Computed values

When Cs2Na4CuAgO4 [#65] is calculated with rSCAN (remark: doubtful: it includes the strain energy of another functional's geometry), the CsNa2CuO2–CsNa2AgO2 mixing energy (I4/mmm endmembers as reference) is 3.248 meV per atom.